{"formula": "ruthenium tetraphosphide (RuP4)", "sg": "P4_12_12, no. 92", "case": "temperature: 600, bands: hse06, carriers: holes, doping: 19", "xc": "strained cells' levels (r2SCAN, without spin-orbit coupling)", "valence-band deformation potential [eV]": 1.5}
{"formula": "nitryl fluoride (NO2F)", "sg": "C2/c, no. 15", "xc": "r2SCAN+rVV10", "volumetric mass density [g/cm^3]": 2.13, "E_compound − E_competing phases [meV/atom]": -135, "cohesion energy [eV per atom]": 3.35, "measured": "NO2F (solid): density = 1.92 g/cm³"}
{"formula": "nitrogen oxide trifluoride (NOF3)", "sg": "Pa-3, no. 205", "case": "(110) surface plane", "xc": "DFT (r2SCAN)", "surface energy σ [J m-2]": 0.04}
{"formula": "SrPb4Se5", "sg": "I4/m, no. 87", "case": "(001) surface plane", "xc": "r2SCAN+rVV10", "surface energy σ [J m-2]": 0.38}
{"formula": "CuAuGa2Te4", "sg": "Pc, no. 7", "xc": "hybrid DFT (HSE06)", "calculated VBM–CBM gap [eV]": 0.92}
{"formula": "MgZnTeSe", "sg": "R3m, no. 160", "xc": "r2SCAN+rVV10", "phonon thermal conductivity κ_ph in the direction where it is highest, from the Boltzmann equation with r2SCAN at room temperature [W m-1 K-1]": 15.03}
{"formula": "NaPdCu2ZnBi", "sg": "Cm, no. 8", "xc": "DFT (r2SCAN)", "atomic volume [Å³/atom]": 16.6}
{"formula": "nickel sesquioxide (Ni2O3)", "sg": "P2_1/m, no. 11", "xc": "r2SCAN+U", "modulus of rigidity (G) [GPa]": 66, "E [GPa]": 169}
{"formula": "MgSnSb2", "sg": "I-42d", "case": "(110) surface", "xc": "DFT (r2SCAN)", "IP [eV]": 5.05}
{"formula": "HfTa3O6", "sg": "R-3", "xc": "DFT (r2SCAN)", "volumetric mass density [g/cm^3]": 9.77, "E_compound − E_competing phases [meV/atom]": 2, "cohesion energy [eV per atom]": 7.61}
{"formula": "CaGeTe2", "sg": "R-3m", "xc": "Boltzmann transport at a constant relaxation time (r2SCAN's bands fitted to HSE06's, with spin-orbit coupling)", "power factor S²σ at optimal electron doping at 600 K for a relaxation time of 10 fs [μW/(cm K²)]": 61.0, "n-type PF_max (best axis, 600 K, τ = 10 fs) [μW/(cm K²)]": 68.7, "p-type power factor maximised over carrier concentration at 600 K for a 10 fs scattering time [μW/(cm K²)]": 34.0, "peak thermoelectric power factor (PF) for holes along the most favourable axis at 600 K with a constant relaxation time of 10 fs [μW/(cm K²)]": 42.4, "conductivity effective mass m*_c at 600 K for an electron concentration of 10²¹ cm⁻³ [m_e]": 0.52, "CRTA Seebeck coefficient α at an n-type doping level of 10²¹ cm⁻³ and 600 K [uV/K]": -106}
{"formula": "Ba2GeAs4", "sg": "I-42d, no. 122", "xc": "r2SCAN+rVV10", "atomic volume [Å³/atom]": 29.4}
{"formula": "pyrite-type CdS2", "case": "temperature: 900, bands: hse06, carriers: electrons, doping: 19", "xc": "AMSET without the carriers' screening of phonons (r2SCAN's bands fitted to HSE06's, with spin-orbit coupling)", "μ_n at 900 K from AMSET [cm² V⁻¹ s⁻¹]": 5, "second-best-axis μ_n at 900 K computed with AMSET [cm² V⁻¹ s⁻¹]": 5, "ratio of POP to total scattering rate for electrons in the pristine crystal at T = 900 K [%]": 94, "inverse electron lifetime due to polar phonons in the impurity-free crystal at 900 K [per ps]": 381.8, "AMSET-calculated mobility at 900 K for an electron concentration of 10¹⁹ cm⁻³ [cm² V⁻¹ s⁻¹]": 5, "n-type electrical conductivity from AMSET at a carrier density of 10¹⁹ cm⁻³ and T = 900 K [S/cm]": 8}
{"formula": "AcPdGe3", "sg": "I4mm, no. 107", "xc": "DFT (r2SCAN)", "electron-phonon resistivity at 300 K [μΩ cm]": 15.8}
{"formula": "delafossite CuAlO2", "sg": "R-3m", "xc": "DFT (r2SCAN)", "electron Fröhlich coupling constant α": 0.93, "binding energy of the large electron polaron [meV]": 78.0, "electron large-polaron effective mass [m_e]": 0.883, "hole Fröhlich coupling constant α": 2.07, "E_b of the large hole polaron [meV]": 180.9, "large-polaron mass m_pol (holes) [m_e]": 3.251}
{"formula": "MgInAlS4", "sg": "P2/m, no. 10", "xc": "r2SCAN+rVV10", "E_form [eV per atom]": -1.19}
{"formula": "Cs8KYZr3As8", "sg": "C2, no. 5", "xc": "hybrid DFT (HSE06)", "calculated min. direct gap [eV]": 1.41, "calculated band gap with SOC [eV]": 1.40}
{"formula": "WBe2", "sg": "Fd-3m", "xc": "DFT (r2SCAN)", "modulus of rigidity (G) [GPa]": 196, "E [GPa]": 458}
{"formula": "MgAl3", "sg": "Pm-3m, no. 221", "xc": "anisotropic Eliashberg theory in r2SCAN", "superconducting transition temperature from anisotropic Eliashberg theory in r2SCAN, including any correction for spin-orbit coupling [K]": 0.4}
{"formula": "ScSiO2N", "sg": "C2/m", "xc": "DD-r2SCANH", "smallest vertical gap relative to the band gap E_g, both from DD-r2SCANH [eV]": 0.02}
{"formula": "Y2Ru3Ge", "sg": "R-3m, no. 166", "xc": "DFT (r2SCAN)", "remark": "the magnetic order is undecided", "magnetic moment [μB per atom]": 0.34}
{"formula": "BeSiP2", "sg": "P-4m2, no. 115", "case": "(001) surface plane", "xc": "DFT (r2SCAN)", "surface energy σ [J m-2]": 1.30}
{"formula": "LuAu3In2", "sg": "P-3m1, no. 164", "xc": "DFT (r2SCAN)", "volumetric mass density [g/cm^3]": 13.52, "E_compound − E_competing phases [meV/atom]": 105, "cohesion energy [eV per atom]": 3.74, "Fermi-level density of states [per eV per atom]": 0.33}
{"formula": "HfZr2C2", "sg": "R-3m, no. 166", "xc": "r2SCAN, from the Fermi surface", "mean plasma frequency [eV]": 2.57}